PBEsol run on lanthanum aluminum oxide in #74, +2.4% biaxial strain parallel to (001) (remark: doubtful) finished: hole conductivity effective mass (directional harmonic mean) = 1.687 mₑ
LDA run on ordered Sb2Se1.5S1.5 in #31 finished: volume = 24.7 A^3/atom
r2SCAN+D3(BJ) run on dimolybdenum nitride in #166 finished: ρ_calc = 9.598 g/cm^3, average distance from each atom to its closest neighbor = 2.142 Å, unit-cell edge length a = 2.874 Å, lattice constant c = 14.94 Å, mean distance d_avg of the 3 nearest atoms from the Mo site = 2.142 Å; vs experimental value: Mo2N (fcc, Fm-3m): density = 9.46 g/cm³
PBE+D3(BJ) run on AgSbCl4 in C2/m, +2% biaxial strain in the (100) plane finished: volume = 27.3 A^3/atom
PBE run on Pt3As2Se2 in #199 finished: volume = 19.7 A^3/atom
PBE0@PBE run on GeBiSbTe4, nanosheet (remark: doubtful) finished: valence band maximum below the vacuum level = 5.07 eV
PBE+D3(BJ) run on ordered In0.25Ga0.75Te in #156, +0.8% biaxial strain parallel to (0001) finished: total energy per atom referenced to zero strain = 0.851 meV atom⁻¹, average in-plane stress (σxx + σyy)/2 (tensile > 0) = 0.597 GPa
TPSS run on Al2S2Te in #109 finished: volume = 25.9 A^3/atom
EAM (force field) run on Co3Al intermetallic in #187 finished: volume = 10.9 A^3/atom
r2SCAN+D3(BJ) run on ordered MoS0.25Se1.75 in #156, +1% biaxial strain parallel to (0001) finished: unit-cell edge length a = 3.318 Å, lattice constant c = 25.72 Å, ρ_calc = 6.560 g/cm^3, average distance from each atom to its closest neighbor = 2.513 Å, minimum first-shell distance around Se = 2.529 Å, distance from Se to its farthest first-shell neighbor = 2.537 Å
SevenNet-l3i5 (machine-learned potential) run on ThCN in #12, -2% biaxial strain parallel to (100) finished: total energy per atom referenced to zero strain = 6.140 meV atom⁻¹, average in-plane stress (σxx + σyy)/2 (tensile > 0) = -2.868 GPa
PET-OMat-S (machine-learned potential) run on Fe3CoPt4 intermetallic in #12 finished: wavenumber of the lowest-lying optical phonon at the Brillouin zone centre (negative if imaginary) = 55.63 cm^-1